First-principles data

junction between La0.5Y0.5Ga0.75Lu0.25O3 and CaHf0.25Zr0.75O3 (substrate: Sr0.5Ca0.5Hf0.5Sn0.5O3(001)) by a dielectric-dependent hybrid+SOC => barrier height for holes going from the first layer to the second layer 0.496 eV, calculated band gap of the first layer 5.853 eV, calculated band gap of the second layer 6.229 eV
Tl(0001) on MoC(10−10) (tungsten carbide structure) by r2SCAN+rVV10 => W_sep 1.67 J m-2, adhesion energy W_ad (capped at twice the metal's surface energy) 0.94 J m-2, contact angle θ 0 degrees, metal–substrate distance 2.37 angstrom
ErAu on c-BN(001) by DFT-r2SCAN => interfacial energy per unit area (γ_int) 2.23 J m-2
junction between PbTi0.5Zr0.5O3 and Pb0.5Ba0.5TiO3 (substrate: PbTi0.5Zr0.5O3(001)) by a dielectric-dependent hybrid+SOC (remark: this method failed a lab check: barrier for electrons) => barrier height for electrons going from the first layer to the second layer -0.733 eV
film of rhombohedral SrZrN2 (10-14) on α-BaCu2S2 (001) by r2SCAN+rVV10 => W_sep 1.72 J m-2, smallest cross-interface atomic separation 1.89 angstrom
film of hexagonal Cr2AlC (0001) on tetragonal Ga2Te5 (121) by r2SCAN+rVV10 (remark: this method failed a lab check: work of separation) => W_sep 2.94 J m-2
P42/mnm TiO2(110) on I41/amd HfSiO4(100) by r2SCAN+rVV10 with HSE06 band edges => barrier height for holes going from the film to the substrate 1.60 eV, barrier height for electrons going from the substrate to the film -2.32 eV
P-3m1 Sb2Te(0001) on Pmc21 AlGaN2(100) [wurtzite (11-20)] by r2SCAN+rVV10 with HSE06 band edges (remark: this method failed a lab check: a barrier's change between two metals on one substrate) => electron barrier height 2.23 eV, hole barrier height 2.16 eV
La(111) on Ti-ended Ti5Si3(10−11) (Mn5Si3 structure) by r2SCAN+rVV10 => W_sep 2.73 J m-2, adhesion energy W_ad (capped at twice the metal's surface energy) 1.70 J m-2, contact angle θ 0 degrees, metal–substrate distance 2.00 angstrom
TiSi2/InAlAs2 (110) by r2SCAN with HSE06 band edges (remark: this method failed a lab check: a barrier's change between two contacts on one III–V crystal; this method failed a lab check: a barrier's change between two nitrides or other such compounds on Si or Ge) => electron barrier height 0.54 eV, hole barrier height 0.82 eV
film of tetragonal CdZnTe2 (100) [zincblende (110)] on half-Heusler TmNiSb (110) by r2SCAN+rVV10 => W_sep 1.62 J m-2, smallest cross-interface atomic separation 2.65 angstrom, dipole-induced potential shift at the interface 0.22 eV
TiSi/Si (100), with Ir segregation by DFT-r2SCAN => interfacial energy per unit area (γ_int) 1.10 J m-2
P63/mmc Mg(0001) on P4/nmm SrTiN2(001) by r2SCAN+rVV10 => smallest cross-interface atomic separation 2.18 angstrom, dipole-induced potential shift at the interface 2.40 eV
FeB4/Ge (111) by DFT-r2SCAN => interfacial energy per unit area (γ_int) 1.29 J m-2
film of tetragonal Ti4O5 (101) on orthorhombic Pt3Ge2 (100) by r2SCAN+rVV10 => W_sep 3.71 J m-2, smallest cross-interface atomic separation 2.59 angstrom, work function difference (film minus the substrate) -1.75 eV
Cc Cu2GeSe3(010) on Fm-3m Na2Se(110) by r2SCAN+rVV10 => W_sep 0.54 J m-2, smallest cross-interface atomic separation 2.41 angstrom, dipole-induced potential shift at the interface 1.47 eV
P63/mmc AuSn(10-10) on I-42d ZnSnAs2(110) by r2SCAN+rVV10 with HSE06 band edges (remark: this method failed a lab check: a barrier's change between two metals on one substrate) => electron barrier height 0.25 eV, hole barrier height 0.39 eV
film of cubic PbSe (111) on hexagonal BN (0001) by r2SCAN+rVV10 => W_sep 0.22 J m-2, smallest cross-interface atomic separation 3.37 angstrom, dipole-induced potential shift at the interface 0.28 eV
F-43m CdS(110) on I-42d AgInSe2(110) by r2SCAN+rVV10 with HSE06 band edges (remark: not checked against measurements) => barrier height for holes going from the film to the substrate -0.95 eV, barrier height for electrons going from the substrate to the film 0.28 eV
As in place of Si at the interface of Ti5Si3(10-11) on Si(001), 1.69×10¹⁴ per cm² by DFT-r2SCAN (remark: another sort of site lies lower; an idealized interface; this method failed its lab check) => Φ_Bn 0.11 eV, valence-band Schottky barrier 0.67 eV
P-6m2 TaN(10-11) on P4/nmm CaHCl(001) by r2SCAN+rVV10 with HSE06 band edges (remark: this method failed a lab check: a barrier's change between two metals on one substrate) => electron barrier height 0.60 eV, hole barrier height 4.33 eV
rhombohedral YOF (0001)/orthorhombic Ag3AsS4 (010) by r2SCAN+rVV10 with HSE06 band edges => barrier height for holes going from the film to the substrate -1.46 eV, barrier height for electrons going from the substrate to the film 3.61 eV
trigonal La2O3 (0001)/hexagonal ZnS (0001)A [4H polytype] by r2SCAN+rVV10 with HSE06 band edges => barrier height for holes going from the film to the substrate -1.31 eV, barrier height for electrons going from the substrate to the film 0.53 eV
Y (0001) bonded to CoSi (110) (FeSi structure) by r2SCAN+rVV10 => metal–substrate distance 1.77 angstrom
As in place of Ge at the interface of NiGe(010) on Ge(001), 1.55×10¹⁴ per cm² by DFT-r2SCAN (remark: the reference site may not be converged; an idealized interface; this method failed its lab check) => solute segregation energy ΔE_seg referenced to a bulk-like site in Ge -0.79 eV, interface segregation energy with respect to a bulk-like site in NiGe -0.20 eV, partition energy ΔE_part (NiGe − Ge) -0.59 eV
W3Si on top of amorphous HfO2 by DFT-r2SCAN (remark: a learned potential made the glass; this method failed a lab check: effective work function on HfO₂) => effective work function of the metal on the dielectric 4.035 eV
ErSi/Si (100), with C segregation by DFT-r2SCAN => interfacial energy per unit area (γ_int) 1.14 J m-2
RuAl/Ge (110) by r2SCAN with HSE06 band edges (remark: this method failed its lab check) => electron barrier height 0.60 eV, hole barrier height 0.05 eV
AlAs0.25P0.75/GaAs on GaAs(001) by HSE06+SOC => barrier height for electrons going from the first layer to the second layer 0.246 eV, barrier height for holes going from the first layer to the second layer -0.811 eV, calculated band gap of the first layer 1.870 eV, calculated band gap of the second layer 1.304 eV
NiAl (110) bonded to LaScO3 (001) (orthorhombic perovskite structure) by r2SCAN+rVV10 with HSE06 band edges => electron barrier height 2.14 eV
Ga (010) bonded to Al2O3 (0001) (corundum structure) by r2SCAN+rVV10 => metal–substrate distance 2.23 angstrom
amorphous Y0.8Zr0.2O0.97N0.42 on GaN by r2SCAN with hybrid band edges (remark: a learned potential made the glass) => hole barrier height -0.40 eV